antipolar Pbca ZrO2 (100) slab in vacuum (6 cation layers), indexed on a 10.1 × 5.3 × 5.1 Å cell, with 2 NH3 taken up on each face per 27 Å² cell by one-shot HSE06 on r²SCAN+rVV10 orbitals and geometries (remark: not checked against measurements; the lowest empty level may be a vacuum state; sensitive to the arrangement of H; the k-mesh can miss a band edge) => χ (mean of both faces) 0.57 eV, computed band gap (counting any surface states) 4.83 eV
vacuum-separated HfO2 (111) slab containing 5 cation layers and constructed from the monoclinic structure (space group P21/c), with 4 H2O taken up on each face per 49 Å² cell by r²SCAN+rVV10 (remark: not checked against measurements; sensitive to the arrangement of H; the k-mesh can miss a band edge) => bulk-referenced electron affinity (average of the two surfaces) 1.75 eV
free-standing Hf0.5Zr0.5O2 slab (parent phase: polar orthorhombic Pca21, orientation: (011), cation layers: 6), polar axis c, Hf and Zr in alternate planes, bare by one-shot HSE06 on r²SCAN+rVV10 orbitals and geometries (remark: not checked against measurements; it may have no barrier to the lower form; only metastable; the k-mesh can miss a band edge) => bulk-referenced electron affinity (positive polarization face) 1.50 eV, E_vac − E_CBM(bulk) at the negative polar face 2.19 eV
suspended 7-cation-layer-thick TiO2 membrane cut parallel to the (100) plane of anatase (I41/amd), bare by one-shot HSE06 on r²SCAN+rVV10 orbitals and geometries (remark: not checked against measurements; one-shot gaps come out too wide in this compound; the k-mesh can miss a band edge) => bulk-referenced electron affinity (average of the two surfaces) 4.01 eV
a free-standing (100) film of 8 cation layers cut from rock salt (Fm-3m) MgO, 2×2 cell, with 2 HCl taken up on each face per 35 Å² cell by one-shot HSE06 on r²SCAN+rVV10 orbitals and geometries (remark: not checked against measurements; sensitive to the arrangement of H; the k-mesh can miss a band edge) => EA (bulk band edge, higher-vacuum-level surface) 3.92 eV, electron affinity χ of the lower-E_vac face, referenced to the bulk conduction band minimum 2.28 eV
unsupported 4-cation-layer slab model of the rutile (P42/mnm) GeO2 (110) surface, 2×1 cell, with 4 H2O taken up on each face per 36 Å² cell by r²SCAN+rVV10 (remark: not checked against measurements; some molecules are loosely bound and turn easily; sensitive to the arrangement of H; the k-mesh can miss a band edge) => bulk-referenced electron affinity (average of the two surfaces) 3.87 eV